Computed values

According to PBEsol, Cl substituting for Co at the coincidence interface of B20 CoSi(001) with TiN(001) (one solute atom per 0.77 nm², matched at 4:9 surface cells, rotated by 0°, TiN strained by -2.4% and -2.4%) (remark: not checked against measurements; an idealized interface, with no sites tried inside the TiN; the interface was relaxed in a higher electronic state; the solute relaxes over 1 Å off that site) has a minimum segregation energy over all sites, relative to a substitutional site in bulk CoSi (negative if bound) of -3.93 eV. According to r²SCAN, Si_Co at the CSL interface between B20-type CoSi(001) and bcc Ta(110) (substituting for Co 1.1 Å from the interface plane, one antisite atom per 1.15 nm², matched at 6:15 surface cells, rotated by 1°, Ta strained by 2.7% and -3.2%) (remark: not checked against measurements; an idealized interface, with no sites tried inside the Ta; r2SCAN probably overstates its magnetism; the host has moments that may be an artifact; the interface was relaxed in a higher electronic state) has a segregation energy relative to a substitutional site in bulk CoSi (negative = favorable segregation) of -1.97 eV. According to PBEsol, interfacial Si replacing Co in the CSL-matched B20 CoSi(001)/TaN(0001) interface with Ta-terminated WC-type TaN (one antisite atom per 1.54 nm², matched at 8:21 surface cells, rotated by 0°, TaN strained by -0.5% and -1.5%) (remark: not checked against measurements; an idealized interface, with no sites tried inside the TaN; the interface was relaxed in a higher electronic state) has a minimum segregation energy over all sites, relative to a substitutional site in bulk CoSi (negative if bound) of -1.62 eV. At the r2SCAN+rVV10 level, As substituting for Si at the coincidence interface of B20 CoSi(001) with two sheets of graphene (substituting on the most open Si site, one solute atom per 0.77 nm², matched at 4:15 surface cells, rotated by 15°, graphene strained by 0.8% and -3%) (remark: not checked against measurements; an idealized interface, with no sites tried inside the graphene; r2SCAN probably overstates its magnetism; may not be fully relaxed; the host has moments that may be an artifact; the interface was relaxed in a higher electronic state) shows a segregation energy relative to a substitutional site in bulk CoSi (negative = favorable segregation) of -1.59 eV. At the r²SCAN level, Mn substituting for Si at the coincidence interface of B20 CoSi(001) with O-terminated α-quartz SiO2(0001) (one solute atom per 1.54 nm², matched at 8:7 surface cells, rotated by 0°, SiO2 strained by 2.9% and 1.8%) (remark: not checked against measurements; an idealized interface, with no sites tried inside the SiO2; the partner has distorted; r2SCAN probably overstates its magnetism; the host has moments that may be an artifact; the interface was relaxed in a higher electronic state) shows a minimum segregation energy over all sites, relative to a substitutional site in bulk CoSi (negative if bound) of -1.38 eV.